{"formula": "MoFeAl₆", "sg": "C2/m, monoclinic", "case": "+2.4% biaxial strain parallel to (100)", "xc": "DFT (LDA)", "density of states N(E) averaged over approximately E_F ± 0.2 eV [states/eV per atom]": 0.521, "strain energy [meV atom⁻¹]": 14.16, "avg. in-plane stress (+ = tension) [GPa]": 6.662}
{"formula": "CLYC (Cs₂LiYCl₆)", "xc": "DFT-r2SCAN", "ε_s": 9}